Simulation summary

Q: What does SOGGA11-X give for Mg3Zn3S5Se (space group P1) (remark: doubtful: it includes the strain energy of another functional's geometry)?
A: The ΔH_mix relative to Zn₆S₅Se (R3) and Mg₆S₅Se (R3) is 6.822 meV/atom.